monoclinic Zn₂PN₃ in Cc
functional: r2SCAN
bulk modulus: 193 GPa